We ran DFT (r2SCAN) on W5Si3 in contact with Si(111) and found that its interface energy is 1.38 J/m². When fcc Hf is calculated with DFT (r2SCAN), the shear modulus is 49 GPa and the Young's modulus is 128 GPa. Experiment gives Hf (P63/mmc) a shear modulus of 55.8 GPa (polycrystal average from elastic constants). Experiment gives Hf (hcp, P63/mmc) a Young's modulus of 137.88 GPa. We ran r2SCAN+rVV10 on Nb2AlC(0001) [P63/mmc]/MgO(100) [Fm-3m] and found that its shortest distance across is 2.56 Å and its interface dipole is 2.67 eV. We ran r2SCAN+rVV10 with HSE06 band edges on Sc2Si2O7(010) [C2/m] on a TlInTe2(110) [I4/mcm] substrate and found that its valence offset (film less substrate) is -2.98 eV and its conduction offset (film less substrate) is 2.49 eV. We ran r2SCAN+rVV10 with HSE06 band edges on a film of Ir2P(100) [Fm-3m] on Ba3P4(010) [Fdd2] (remark: this method failed a lab check: a barrier's change between two metals on one substrate) and found that its electron barrier is 0.641 eV and its hole barrier is 0.429 eV. When Fm-3m Ir(100) on F-43m GaSb(100) is calculated with r2SCAN+rVV10 (remark: this method failed a lab check: work of separation), the work of separation is 3.87 J/m². We ran r2SCAN+rVV10 with HSE06 band edges on PbSe(110) [Fm-3m] on a Sr2B2O5(001) [P21/c] substrate and found that its valence offset (film less substrate) is 3.01 eV and its conduction offset (film less substrate) is -2.85 eV. We ran r2SCAN+rVV10 with HSE06 band edges on WSe2(0001) [P63/mmc] on a TiO2(110) [P42/mnm] substrate and found that its valence offset (film less substrate) is 2.64 eV and its conduction offset (film less substrate) is 0.682 eV.